C12H10O2S2 [P2_1/c] was studied in r2SCAN+rVV10, where its mh* along b equals 4.5 m_0, its effective mass of holes at 12° to the bc-plane normal equals 6.8 m_0 and its effective hole mass along a direction tilted 12° from the c axis equals 16 m_0. ZnInGa2 [P4/mmm] was studied in r²SCAN, where its calculated Eg equals 0.00 eV. C8H6Cl2O2 [P-1] was studied in r2SCAN + spin-orbit coupling, where its valence-band spin-splitting energy equals 0.00 meV, its spin-splitting parameter α of the valence band equals 0.00 eV Å, its spin-splitting energy ΔE (CB) equals 0.00 meV and its coefficient α of the linear-in-k spin splitting in the conduction band equals 0.00 eV Å. Within r²SCAN, Zr2Ni4AlSi3 [P-4m2] is found to have an Im ε_inter at ħω = 0.5 eV of 51, an Im ε_inter at ħω = 0.75 eV of 37, an Im ε_inter at ħω = 1 eV of 27, an Im ε_inter at ħω = 1.25 eV of 21, an Im ε_inter at ħω = 1.5 eV of 15 and an Im ε_inter at ħω = 2 eV of 15.